Computed values

transition-state theory on RPBE with r2SCAN+rVV10's prefactor run on single Ru adatom on Mo(110) with Zr in a quarter of its top layer (remark: not checked against measurements; the added element's arrangement is assumed) finished: rate per path of hopping in the easiest direction (25 °C) = 9.1e-12 s⁻¹, rate per path of hopping in the easiest direction (100 °C) = 4.6e-07 s⁻¹, rate per path of hopping in the easiest direction (250 °C) = 0.11 s⁻¹, rate per path of hopping in the easiest direction (400 °C) = 100 s⁻¹
ωB97M-V//PBE0-D3(BJ) run on gas-phase reaction W(CO)5(PEt3) → W(CO)5 + PEt3 (remark: this method missed its lab check) finished: bond dissociation enthalpy at 298 K = 230.7 kJ/mol, Gibbs energy of reaction at 298 K and 1 bar = 174 kJ/mol, Gibbs energy of reaction at 500 K and 1 bar = 133 kJ/mol, Gibbs energy of reaction at 700 K and 1 bar = 93 kJ/mol
RPBE ΔSCF on r2SCAN+rVV10 geometries run on clean (111) surface of copper, C atom (bonded to F, and to 3 Cu of the surface) of intact adsorbed CF, adsorption density 1.14 nm⁻² (remark: its lab check passed, but had no case like this) finished: core-level C 1s binding energy (from the Fermi level, calibrated to one measured line) = 284.64 eV
DFT (r2SCAN) run on Mo3Al in Pm-3n, free-standing 0.19 nm thick (100) film, 1 atomic layer, both faces Al/Mo-terminated, 300 K, current along the less conductive in-plane <100> axis (remark: not checked against measurements; magnetic here, unlike the bulk, perhaps spuriously; functionals differ widely on its moments) finished: ballistic conductance per width = 1.67 G₀/nm, ballistic conductance per cross-sectional area = 0.695 ×10¹⁵ S/m², ratio to the bulk's ballistic conductance per area = 1.21, ratio to the bulk's conductivity (at the same constant relaxation time) = 1.10, share of the ballistic conductance in the better-conducting spin channel = 50 %
DFT (r2SCAN) run on substitutional N at the O site in a-InGaZnO with In:Ga:Zn = 3:2:1, original O coordination: 1 Ga at 1.88 Å, 1 Zn at 1.98 Å, 2 In at 2.36 and 2.58 Å, electron chemical potential at the CBM, referred to half a molecule each of N2 and O2 (remark: a learned potential made the glass; not checked against measurements, and a related check on crystals missed; a single hole may be bound too weakly; one site in one model) finished: formation energy (charge 0) = 4.41 eV
PBEsol + Boltzmann transport with a constant mean free path run on CaPd2Ge2 in I4/mmm, r2SCAN structure (remark: the same calculation in r2SCAN missed its lab check) finished: apparent carrier density from the size of the mean Hall coefficient at 295 K = 10.7 ×10²² cm⁻³, Hall mobility at 295 K per nm of mean free path = 0.522 cm²/(V s)
PBEsol ΔSCF on r2SCAN+rVV10 geometries run on Si(111) with CH3 chemisorbed on all top-layer Si atoms, one per atom, O atom (bonded to 2 Si of the surface) of reacted H2O2 (split into H2O (with no bond to the surface) and O (on Si)), adsorption density 0.87 nm⁻² (remark: not checked against measurements; other products may be lower) finished: core-level O 1s binding-energy shift (relative to O bonded to H and O in gaseous H2O2) = -6.07 eV
one-shot HSE06 on r2SCAN+rVV10 orbitals and geometries run on unsupported slab model of β-Ga2O3(-201) built from 6 cation layers of the C2/m crystal, Miller indices referred to a 12.2 × 3.0 × 5.8 Å cell, 2×1 surface cell, 2 NH3 adsorbed per 45 Å² cell on each surface (remark: not checked against measurements; sensitive to the arrangement of H) finished: change in ionisation energy from the bare film (from the bulk band edge, mean of both faces) = -3.71 eV
rev-vdW-DF2 run on reaction Ru(MeCp)2(g) + 12 NH3(g) → Ru(s) + 12 HCN(g) + 19 H2(g) (remark: this method missed its lab check, putting depositions too far uphill) finished: electronic reaction energy = 25.65 eV, reaction free energy with each gas at 1 bar (200 °C) = 9.65 eV, reaction free energy with each gas at 1 bar (300 °C) = 7.23 eV, reaction free energy with each gas at 1 bar (400 °C) = 4.76 eV
r2SCAN+rVV10 run on wurtzite AlN with Be on 2.08% of the cation sites and O on 2.08% of the anion sites, zero stress, one Al47BeN47O special quasirandom structure (SQS) finished: effective coordination number of O = 3.0, mean bond length of O = 1.853 Å
r2SCAN + dilute-defect thermodynamics with r2SCAN vibrations run on AlZr in Cmcm, missing Al atom (v_Al) (remark: this method missed its lab check on diffusion in compounds; uses lower magnetic states in which it wasn't relaxed) finished: log10 of the equilibrium concentration per lattice site at 400 °C (stoichiometric crystal) = -15.4, log10 of the equilibrium concentration per lattice site at 400 °C (0.2 at.% excess Al) = -19.0, log10 of the equilibrium concentration per lattice site at 400 °C (0.2 at.% excess Zr) = -11.7
r2SCAN on r2SCAN+rVV10 geometries run on gaseous pyridine, N atom (bonded to 2 C), one molecule in free space finished: Bader charge of N (ground state) = -1.27 e, Bader charge of N (with the core hole, counting its charge) = -1.14 e
HSE06 on r2SCAN geometries run on amorphous indium zinc oxide with an atomic In:Zn ratio of 1:3, O atom (bonded to 3 In; to 4 In without the defect; 2.87 Å from the defect) at an O vacancy (charge 0; the missing O was bonded to 2 In and 2 Zn; nearest metals Zn at 1.6 Å, In at 2.0 Å, Zn at 2.2 Å, In at 2.6 Å and Zn at 2.7 Å) (remark: such values missed their lab check; a learned potential made the glass; it may ionize in a larger cell) finished: quadrupole coupling C_Q of ¹⁷O = 4.66 MHz
LC-ωPBE-D3(BJ)/SMD//B3LYP-D4 run on aqueous-phase reaction between CH3C(O)OOH and GeH(OH)(GeH3)2 forming CH3COOH and GeH(OH)(GeH3)(OGeH3), in pure water, 1 M undissociated molecules, continuum solvation only (remark: checked against only a few measurements) finished: Gibbs energy of reaction at 25 °C = -370.7 kJ/mol
hybrid DFT (HSE06) run on missing oxygen atom in amorphous In-Ga-Zn oxide with In, Ga and Zn in the atomic ratio 2:3:1, E_F at the CBM, referenced to ½O2 (remark: a learned potential made the glass; not checked against measurements) finished: standard deviation over samples of the formation energy at the most stable site (charge +2) = 0.18 eV, standard deviation over samples of the formation energy at the most stable site (charge 0) = 0.15 eV
r2SCAN-D4//ωB97X-D3(BJ) run on the gas-phase dissociation CHF2Cl → CHFCl + F (remark: not checked against measurements) finished: bond dissociation energy at 0 K = 4.90 eV
r2SCAN-D4/SMD//B3LYP-D4 run on aqueous-phase reaction between H2O and S(GeH3)(GeH2OH) forming GeH2(OH)2 and SH(GeH3), in pure water, 1 M undissociated molecules, continuum solvation only (remark: checked against only a few measurements) finished: Gibbs energy of reaction at 25 °C = 8.8 kJ/mol
DFT (r2SCAN) run on monoclinic β-Ga2O3 (C2/m) with 2.5% of the Ga atoms replaced by Ti (9.5×10²⁰ cm⁻³), periodic array of neutral dopants, site beside 6 O, at the undoped r2SCAN lattice (remark: not checked against measurements; dopant states pin the Fermi level, so the carrier count is an estimate) finished: change from spin-orbit coupling in the Fermi level's depth in the band (undoped host with as many electrons in rigid bands) = 0.000 eV
r2SCAN ΔSCF on r2SCAN+rVV10 geometries run on α-cristobalite SiO2(101) with 4.9 single silanols per nm², Hf atom (bonded to 4 I, and to O of the surface) of intact adsorbed HfI4, coverage 0.61 per nm² (remark: not checked against measurements; less sure for a transition metal in a compound) finished: core-level Hf 4f7/2 binding-energy shift (relative to Hf bonded to 4 I in gaseous HfI4) = -0.57 eV, initial-state part of the Hf 4f7/2 shift (relative to Hf bonded to 4 I in gaseous HfI4) = -0.01 eV, final-state (screening) part of the Hf 4f7/2 shift (relative to Hf bonded to 4 I in gaseous HfI4) = -0.56 eV
DFT (r2SCAN) run on regular C-C bond with added 2 H near the interface of SiO2 on the polar faces of 4H-SiC (model 4), 1.1 Å from the SiO2/4H-SiC(0001) Si-face interface (interface 1), on the 4H-SiC side (remark: one site in one model; not checked against measurements) finished: binding energy (positive if bound) relative to 2 free H atoms (charge -1 before and after) = 4.57 eV
rev-vdW-DF2 run on SiMe3(OEt) adsorbed on bare RuO2(110), molecularly adsorbed at 0.85 per nm² finished: shortest bond from adsorbate O to surface Ru = 2.23 Å
hybrid DFT (HSE06) run on •Ga≡N3 defect near the interface of SiO2 on polar-face GaN, 0.7 Å into the GaN from interface 1, the Ga face, (0001), of GaN against SiO2, total charge 0, reaction: Ga• + NH3 → Ga-NH2 + H (remark: one path at one site in one model; the dangling bond's spin starts on another atom; the released atom ends up bonded, not free; not checked against measurements) finished: forward barrier = 1.39 eV, reverse barrier = 0.03 eV, reaction energy (final less initial state) = 1.36 eV
ωB97M-V//r2SCAN+rVV10 run on HfCl4 on an unpassivated Si0.5Ge0.5(100) film surface, buckled dimers, primitive (2×2) reconstruction, molecularly adsorbed at 0.82 per nm² (remark: the same calculation in r2SCAN+rVV10 missed its lab check; one random arrangement of the alloy) finished: adsorption energy (negative if bound) = -1.69 eV
r2SCAN+rVV10 run on wurtzite AlN alloyed with Sc at 50% of the cation sites, (0001) film, biaxial strain ε = -1%, one Al24Sc24N48 quasirandom cell, no domain walls (remark: not checked against measurements) finished: piezoelectric constant e33 = 3.35 C/m², piezoelectric constant e31 = -0.87 C/m², piezoelectric constant e15 = -0.18 C/m², piezoelectric constant e31,f of a clamped film = -4.30 C/m²
DFT (r2SCAN) run on atomically smooth, adsorbate-free Al-terminated ScAl(100) with the CsCl structure, p(1×1) cell finished: relaxation of the top interlayer spacing (negative if it contracts) = -9.5 %
transition-state theory on rev-vdW-DF2//r2SCAN+rVV10 run on TiN(111), with a full layer of NH in the places of the next N, reaction N-H* + MoCl5 → N-MoCl4* + HCl, 0.93 nm² cell, gas at 10 Pa (remark: this method missed its lab check on sticking probabilities; a lower path may exist) finished: log10 of the reverse rate constant in s⁻¹ (250 °C) = 11.2, log10 of the reaction probability per collision (250 °C) = -2.1
CCSD(T)//PBE0-D3(BJ) run on gas-phase reaction AlCl3(PH3) → AlCl3 + PH3 finished: bond dissociation enthalpy at 298 K = 73.8 kJ/mol
DFT (r2SCAN) run on non-crystalline InGaZnO4 formed by cooling at 3 kelvin per picosecond, In atom (neighbours O at 2.05, 2.15, 2.21, 2.23 and 2.56 Å; nearest metal Zn at 3.14 Å; 1.99 Å from the defect) with the most spin in its sphere at an O vacancy (charge +1; the missing O was bonded to 2 In and 1 Zn; nearest metals Zn at 1.9 Å, In at 2.0 Å, In at 2.0 Å, Ga at 3.3 Å and Zn at 3.6 Å) (remark: not checked against measurements; a learned potential made the glass; this method's Ga and In couplings were 30 to 70% too small in two measured radicals; the isotropic part lacks core polarization; this form is never the stable one in HSE06) finished: isotropic ¹¹⁵In hyperfine coupling = 1416 MHz, principal ¹¹⁵In hyperfine value (smallest in size) = 1376 MHz, principal ¹¹⁵In hyperfine value (middle in size) = 1380 MHz, principal ¹¹⁵In hyperfine value (largest in size) = 1494 MHz
ωB97M-V/SMD//B3LYP-D4 with 12 explicit outer waters run on aqueous C9H8NO⁺, singlet, protonated at phenolic O and ring N; ligand, in any protonation state: 8-hydroxyquinolinate finished: mean total intrinsic atomic orbital charge on the outer waters = 0.16 e
r2SCAN+rVV10 run on bare RuAl(110), Cl atom (bonded to Si, and to Ru of the surface) of intact adsorbed SiH3Cl, coverage 1.00 per nm² (remark: at best metastable, as a reacted form is lower) finished: bond length Cl-Si = 2.09 Å, bond length Cl-Ru (to the surface) = 2.59 Å, height above the adsorbate-free surface's top heavy atom = 2.7 Å
LAK on r2SCAN geometries run on amorphous indium zinc oxide with an atomic In:Zn ratio of 1:1, O atom (bonded to 2 In and 2 Zn; 3.95 Å from the defect) at an O vacancy holding two H (charge +2; as one H on metal and a hydroxyl; the missing O was bonded to 2 In and 1 Zn; nearest metals Zn at 1.9 Å, In at 2.0 Å, In at 2.3 Å, In at 3.2 Å and In at 3.4 Å) (remark: such values missed their lab check; a learned potential made the glass) finished: quadrupole coupling C_Q of ¹⁷O = 2.42 MHz
ωB97X-D3(BJ) run on gaseous Ni(acac)⁺, triplet, cation of: (acetylacetonato)nickel finished: Ni-O distance (center to ligand) = 1.817 Å, O-Ni-O angle = 106 degrees